Compound; Symmetry; System; Functional; Remark; Result
ZnInGaO₄; R3m, No. 160; Be_{Ga}, using elemental reference phases for the atomic chemical potentials; r²SCAN with HSE06 band edges; not checked against measurements; "defect formation energy at mid-gap 0.84 eV; defect charge state q (E_F at midgap) -1 e"
diamond cubic Si; Fd-3m, No. 227; Se_{Si}-Se_{Si} pair, total spin moment of 0 μB in the +2 charge state and 1 μB in the +1 charge state; r²SCAN; -; "generalized coordinate change ΔQ, charge states +2/+1 0.59 amu^½ Å; largest atom displacement on changing charge state, +2/+1 0.03 angstrom"
8-formula-unit anatase TiO₂ cell containing 1 substitutional Pb_Ti and 2 interstitial H_i; -; energetically most favorable arrangement found, stress-free cell (P2), referred to ideal anatase axes with a ≤ b, mechanically clamped single-domain response at 0 K; r²SCAN+rVV10 with PBEsol's Born charges and ε∞; this method missed its lab check; "large-signal permittivity along b over ±1 MV/cm 35.8; electric-field-induced polarisation at 1 MV/cm along the stiffer of +b and −b 3.07 μC cm⁻²; stored energy density U under an electric field of 1 MV/cm in the less polarizable sense along b 1.53 J/cm³; change in polarization on applying 1 MV/cm along the softer of the ±b directions 3.10 μC cm⁻²; charged energy density for a b-axis field of 1 MV/cm with the dielectrically softer polarity 1.54 J/cm³"
gaseous Mo(C4H6); -; name: (butadiene)molybdenum; B2GP-PLYP-D3(BJ)//ωB97X-D3(BJ); a ground state's spin is unsure; electronic energy of the quintet relative to the triplet 0.09 eV
HfSiO₄ film on the Si(001) substrate; -; "O atom (bonded to 2 Si at 1.64 Å with an angle of 142°; 4.1 Å from the defect's centre; 0.1 Å into the Si from the interface) at a Si dangling bond (backed by three Si) (charge +1; 1.0 Å into the Si from the interface) in a stack"; HSE; one small model of the interface; q_O (IAO, ground state) -0.90 e
amorphous HfO2 with 6.7 OH per nm²; -; "(cyclopentadienyl)tris(dimethylamido)hafnium adsorbed on a full inhibitor layer of butyltrihydroxysilane (bound by Si(nBu)(OH)3 + OH* → SiC4H11O3* + H2O; 4.2 per nm²), 1.19 nm² cell"; optB88-vdW//r²SCAN+rVV10; "not checked against measurements; one patch of a glass that a learned potential made; the reference layer relaxed to a lower form"; energy of molecular adsorption, with negative values meaning bound -1.10 eV
wurtzite AlN (0001) slab model (space group P63mc, 6 cation layers, no substrate); -; 2×2 cell (33 Å²), adsorbed ion pairs at 4 per cell, F⁻ on the positive face, H⁺ on the negative face; r²SCAN+rVV10; not checked against measurements; "cation-plane spacing d(1–2), numbered inwards from the face at the positive end of the polarisation 2.601 angstrom; cation-plane spacing d(2–3), numbered inwards from the face at the positive end of the polarisation 2.522 angstrom; cation-plane spacing d(3–4), numbered inwards from the face at the positive end of the polarisation 2.521 angstrom; cation-plane spacing d(4–5), numbered inwards from the face at the positive end of the polarisation 2.521 angstrom; cation-plane spacing d(5–6), numbered inwards from the face at the positive end of the polarisation 2.528 angstrom"
hcp Ru(0001) / Ca-terminated CrB-type CaSi(010) junction; -; listed bottom to top, 6:2 surface-cell match, strain ≤ 2%, close-packed rows parallel; r²SCAN; "an idealized interface; a lower structure may exist"; "interlayer separation at the Ru/CaSi interface, Ru underneath 0.33 angstrom; interfacial Ru-Si bond length (shortest), lower Ru and upper CaSi 2.35 angstrom; interfacial Ru-Ca bond length (shortest), lower Ru and upper CaSi 2.67 angstrom"
amorphous multicomponent oxide with In, Ga and Zn cations in a mole ratio of 2:1:2; -; 28 In atoms, defect-free, melt-quenched sample 4; r²SCAN; "not checked against measurements; a learned potential made the glass"; "initial-state In 1s core-electron binding energy (CEBE) relative to the mean of all In atoms, averaged across the 14 with bonds to 5 O 0.05 eV; initial-state In 1s core-electron binding energy (CEBE) relative to the mean of all In atoms, averaged across the 13 with bonds to 6 O -0.07 eV"
reaction of [Cu(H₂O)₆]²⁺ with CHO₂⁻ in water to give [Cu(CHO₂)(H₂O)₅]⁺ and H₂O; -; ligand, in any protonation state: formate; r²SCAN-D4/SMD//B3LYP-D4 with 12 explicit outer waters; "the same calculation in ωB97M-V/SMD missed its lab check; the method's mean absolute error on like measurements is 1.9 log units"; log10 of the stability constant at 25 °C 3.6
reaction SiO* → O* + Si* on Si-terminated MnP-type RhSi(011) (axes b < a < c); -; -; rev-vdW-DF2; not checked against measurements; surface reaction energy ΔE, each adsorbate in its own cell 1.25 eV
gas-phase dissociative ionization e⁻ + ScHEt2 → ScEt2 + H⁺ + 2 e⁻; -; -; ωB97M-V//ωB97X-D3(BJ); not checked against measurements; 0 K thermochemical threshold energy 16.74 eV
a-GaZnO (Ga:Zn = 1:2); -; "O atom (of a hydroxyl; neighbours Zn at 2.06 Å (which has 4 O), Zn at 2.21 Å (4 O), Zn at 2.30 Å (5 O); H at 0.973 Å; 0.97 Å from the defect) at interstitial H (charge +1; as a hydroxyl; nearest metals Zn at 2.5 Å, Zn at 2.5 Å, Zn at 2.7 Å, Zn at 2.9 Å and Zn at 3.2 Å)"; r²SCAN ΔSCF; "a learned potential made the glass; includes a lasting rearrangement of the glass; without the cell's charged background, about 0.2 eV higher per unit of positive charge"; O 1s XPS binding energy shift vs. the mean over O atoms in the defect-free film 1.02 eV
an extra Al atom in amorphous SiO2 of ordinary density, built by bond switching; -; charge +3, Fermi level at mid-gap, mean over cells' lowest sites; r²SCAN; "not checked against measurements; the glass is a bond-switching model"; "insertion energy relative to bulk Al 4.17 eV; insertion energy relative to an isolated Al atom 0.58 eV"
a-InGaO (In:Ga = 1:1); -; "Ga atom (neighbours O at 1.87, 1.87 and 1.89 Å; H at 1.56 Å; nearest metal Ga at 3.18 Å; 1.56 Å from the defect) at interstitial H (charge -1; as H on metal; nearest metals Ga at 1.6 Å, Ga at 2.5 Å, Ga at 2.5 Å, In at 2.9 Å and Ga at 3.2 Å)"; LAK on r²SCAN geometries; "such values missed their lab check; a learned potential made the glass; usually not the lowest form at this charge"; "⁷¹Ga C_Q -19.8 MHz; EFG asymmetry parameter η 0.31"
the reactant complex of the gas-phase abstraction AlH(CH3)2 + CH3 → Al(CH3)2 + CH4; -; doublet; PBE0-D3(BJ)//ωB97X-D3(BJ); not checked against measurements; enthalpy minus the summed enthalpies of the isolated reactants, all at 298 K -29.1 kJ/mol